Computed values

A Pd substitutional on Cu (PdCu) (site 2 of 3) in Co2NiCu3Al6 (Cm, #8) (1 in 9) was studied in HSE06 (remark: doubtful), where its energy of substitution equals -1.62 eV. A Mo substitutional on W (MoW) (site 1 of 3) in NbW3Se6Te2 (Pm, #6) (1 in 6) was studied in rMS-RPBEl (remark: doubtful: it includes the strain energy of another functional's geometry), where its energy of substitution equals -0.47 eV. Within r2SCAN, Mg substituting for In in Au4InSn2 (Pbam) (1 in 4) is found to have an energy of substitution of -0.37 eV. Within HSE06+D3(BJ), a Te substitutional on Se (TeSe) in GeSe2 (C2/m, #12) (1 in 24) is found to have an energy of substitution of 0.51 eV. A Cd substitutional on Au (CdAu) in Y5Rh2Au (Fmmm, #69) (1 in 4) was studied in r2SCAN, where its energy of substitution equals 1.18 eV. Se substituting for As (site 4 of 5) in In7GaAs5Sb3 (Pm) (1 in 10) was studied in optB88-vdW (remark: doubtful: it includes the strain energy of another functional's geometry), where its energy of substitution equals -0.23 eV. An Au substitutional on Zn (AuZn) in Y4Ag3Zn (P4/mmm, #123) (1 in 4) was studied in PBEsol, where its energy of substitution equals -0.98 eV. Within PBEsol, a Ca substitutional on Zn (CaZn) in stannite-type Cu2ZnSnS4 (1 in 4) is found to have an energy of substitution of -1.69 eV.